Calculated properties

ordered Hf0.5Ti0.5Ni3 (No. 65) was studied in r²SCAN, where its volumetric mass density equals 9.944 g/cm3, its average nearest-neighbour interatomic distance equals 2.522 Å, its cell parameter a equals 5.128 Å, its b equals 7.326 Å, its cell parameter along the c axis equals 5.143 Å and its mean distance d_avg of the 12 nearest atoms from the Hf site equals 2.590 Å.
Na2Te (sodium telluride) (No. 129) was studied in HSE, where its volumetric mass density equals 3.209 g/cm3, its average nearest-neighbour interatomic distance equals 3.096 Å, its cell parameter a equals 4.735 Å, its cell parameter along the c axis equals 8.013 Å and its mean distance between the Na site and its first-shell neighbors equals 3.469 Å. Measurements on Na2Te (Fm-3m) find a density of 2.9 g/cm³.
SnNiCa (No. 129) was studied in r²SCAN, where its volumetric mass density equals 5.376 g/cm3, its average nearest-neighbour interatomic distance equals 2.740 Å, its cell parameter a equals 4.444 Å, its cell parameter along the c axis equals 6.801 Å and its mean distance d_avg of the 4 nearest atoms from the Sn site equals 2.578 Å.
Zn3HgMg2O6 (No. 156) was studied in r²SCAN, where its volumetric mass density equals 5.957 g/cm3, its average nearest-neighbour interatomic distance equals 1.980 Å, its cell parameter a equals 3.258 Å, its cell parameter along the c axis equals 16.41 Å and its mean distance d_avg of the 4 nearest atoms from the O site equals 2.022 Å.
RbLi2PSe2S2 (No. 42) was studied in r²SCAN, where its volumetric mass density equals 3.017 g/cm3, its average nearest-neighbour interatomic distance equals 2.387 Å, its cell parameter a equals 9.408 Å, its b equals 9.743 Å, its cell parameter along the c axis equals 8.463 Å and its mean S NN distance equals 2.048 Å.
SnCdSeTe (No. 166) was studied in GGA-PBEsol, where its volumetric mass density equals 6.851 g/cm3, its average nearest-neighbour interatomic distance equals 2.941 Å, its cell parameter a equals 4.232 Å, its cell parameter along the c axis equals 41.03 Å and its mean distance d_avg of the 6 nearest atoms from the Cd site equals 2.930 Å.
InV2 (No. 139) was studied in r²SCAN, where its volumetric mass density equals 7.535 g/cm3, its average nearest-neighbour interatomic distance equals 2.629 Å, its cell parameter a equals 3.189 Å, its cell parameter along the c axis equals 9.392 Å and its mean distance d_avg of the 14 nearest atoms from the In site equals 2.975 Å.
Within r²SCAN, GaMg2Ge (No. 38) is found to have a volumetric mass density of 4.026 g/cm3, an average nearest-neighbour interatomic distance of 2.623 Å, a cell parameter a of 3.982 Å, a b of 4.125 Å, a cell parameter along the c axis of 9.590 Å and a mean distance d_avg of the 7 nearest atoms from the Mg site of 2.889 Å.